the reaction Ni(CH3N(CH3)CH2CHN(CH3)CH3)* → Ni* + CH3N(CH3)CH2CHN(CH3)CH3* on Al/Ni-terminated NiAl(110) by rev-vdW-DF2 (remark: the saddle has no imaginary mode on a rigid slab; DFT didn't follow the whole path) => Ni-N separation at the saddle point for the dissociating bond 2.94 Å, q_ads(TS), net Bader charge -1.26 e, zero-point energy contribution to the forward activation barrier -0.06 eV